{"formula": "sphalerite zinc monoselenide", "case": "Li–Li defect pair (Li_Zn–Li_Zn), charge 0, Cs symmetry", "xc": "HSE06 at r2SCAN's lattice", "mean distance from Li to 2 Se neighbours (for the defect's Li with the shorter distance to its nearest Se, 64-site cell, one k-point) [Å]": 2.360, "mean distance from Li to 3 Se neighbours (for the defect's Li with the longer distance to its nearest Se, 64-site cell, one k-point) [Å]": 2.424}